Crystal; Symmetry; Functional; Result
C17H14O3S2; P-1, triclinic; r2SCAN+rVV10; "hole mass along the a-axis 11 m_e; effective hole mass along a direction 6 degrees from the crystallographic b axis 23 m_e"
MoPd9Cu2; P4/mmm, tetragonal; r2SCAN; "interband imaginary permittivity ε″ at 3 eV 14; interband imaginary permittivity ε″ at 5 eV 5.4"
Ge3As2P; C2/m, monoclinic; r2SCAN with spin–orbit coupling; "spin-orbit-induced spin splitting in the valence band 0.00 meV; valence-band spin-splitting strength αv 0.00 eV Å; conduction-electron spin splitting 0.00 meV; spin-splitting parameter α of the conduction band 0.00 eV Å"
ScMg2In; Amm2, orthorhombic; r2SCAN; volume per atom 22.1 Å³ per atom
Ag4SCl2; P21/m, monoclinic; r2SCAN+rVV10 shifted to the HSE06 gap; "calculated offset of the absorption onset above the band gap 0.46 eV; E_onset (direct absorption, α = 10/μm) 2.81 eV; direct optical absorption coefficient α at λ = 589 nm 1.4 per μm; ideal solar conversion efficiency of a 0.5 micron thick PV cell without phonon-assisted absorption 14.8 %"
SbO(PO4); Fddd; HSE06; "calculated Eg (direct) 4.47 eV; calculated Eg^SOC 4.47 eV; calculated lowest direct bandgap including spin-orbit interaction 4.47 eV"
Ca2MgAu2Ga3; Cm, monoclinic; r2SCAN; "400–700 nm absorption cross section per volume of a sphere in water in the small-particle limit 15 μm²/μm³; 700–1350 nm absorption cross section per volume of a sphere in water in the small-particle limit 6.0 μm²/μm³"
BaAs2F8; C2/m, monoclinic; r2SCAN+rVV10; "elastic tensor component C11 56.6 GPa; elastic tensor component C12 19.2 GPa; elastic tensor component C13 21.8 GPa; elastic tensor component C22 76.9 GPa; elastic tensor component C23 16.9 GPa; elastic tensor component C33 47.0 GPa"
ZrTi2Au; Ama2, orthorhombic; r2SCAN; "plasma frequency ωp 2.00 eV; Fermi-surface rms average of vF 1.96 ×10⁵ m/s; ρ0 × λ 26.1 ×10⁻¹⁶ Ω m²; minimum plasma energy ħω_p 1.80 eV; maximum plasma frequency 2.15 eV; figure of merit ρλ along the optimal transport axis 22.3 ×10⁻¹⁶ Ω m²"
YAgZnIn; F-43m; r2SCAN; "average atomic basin volume of yttrium from Bader analysis 15.8 Å³; average atomic basin volume of silver from Bader analysis 22.9 Å³; average atomic basin volume of zinc from Bader analysis 19.8 Å³; average atomic basin volume of indium from Bader analysis 23.0 Å³"
LaPuCl6; P-6, hexagonal; r2SCAN+rVV10 shifted to the HSE06 gap; "no(589 nm) 1.86; refractive index at 589 nm for light polarized along c 1.91"
Rb2BaCaCl6; P21/c; r2SCAN+rVV10; "E above hull 47 meV atom⁻¹; E_coh per atom 4.04 eV atom⁻¹; density ρ 2.85 g/cm3"
AgMnIn2Te4; Fmm2, orthorhombic; r2SCAN+rVV10; local magnetic moment on Mn 4.33 Bohr magnetons
VMnFe14; Cmmm; r2SCAN; g(EF) 0.64 per eV per atom
Mn2V4O9; C2/c, monoclinic; r2SCAN+U; enthalpy of formation -2.36 eV atom⁻¹
Pd4Pt5Sn4; I4/m, tetragonal; r2SCAN; enthalpy of formation -0.41 eV atom⁻¹